diamond-cubic Ge [#227], nitrogen-vacancy complex, μ_tot(q = -1) = 0 μB, μ_tot(q = -2) = 1 μB by DFT-HSE06 (remark: the spin is unsure; depends on the cell's size; such values missed their lab check) => E_rel (q = -1, from the q = -2 geometry) 0.08 eV, S (q = -1, from the q = -2 geometry) 8.1, effective phonon energy at charge -1, -1/-2 configuration coordinate 10 meV, E_rel (q = -2, from the q = -1 geometry) 0.10 eV, S (q = -2, from the q = -1 geometry) 11, effective phonon energy at charge -2, -1/-2 configuration coordinate 10 meV
diamond cubic Si [#227], substitutional chlorine impurity, μ_tot(q = +1) = 0 μB, μ_tot(q = 0) = 1 μB by DFT-r2SCAN (remark: the spin is unsure; may be a broken-symmetry spin state; such values missed their lab check) => E_rel (q = +1, from the q = 0 geometry) 0.11 eV, S (q = +1, from the q = 0 geometry) 7.6, effective phonon energy at charge +1, +1/0 configuration coordinate 15 meV, E_rel (q = 0, from the q = +1 geometry) 0.09 eV, S (q = 0, from the q = +1 geometry) 4.8, effective phonon energy at charge 0, +1/0 configuration coordinate 18 meV
beta-Si₃N₄, mercury-on-silicon substitution, μ_tot(q = 0) = 2 μB, μ_tot(q = -1) = 1 μB by HISS (remark: such values missed their lab check) => E_rel (q = 0, from the q = -1 geometry) 0.68 eV, S (q = 0, from the q = -1 geometry) 25, effective phonon energy at charge 0, 0/-1 configuration coordinate 20 meV, E_rel (q = -1, from the q = 0 geometry) 0.83 eV, S (q = -1, from the q = 0 geometry) 28, effective phonon energy at charge -1, 0/-1 configuration coordinate 24 meV
monoclinic HfO2 [P21/c], interstitial B, net spin 0 μB at charge -1 and 1 μB at charge -2 by DFT-r2SCAN (remark: one charge is never the lowest (negative U); such values missed their lab check) => E_rel (q = -1, from the q = -2 geometry) 1.44 eV, S (q = -1, from the q = -2 geometry) 44, effective phonon energy at charge -1, -1/-2 configuration coordinate 29 meV, effective phonon energy at charge -2, -1/-2 configuration coordinate 31 meV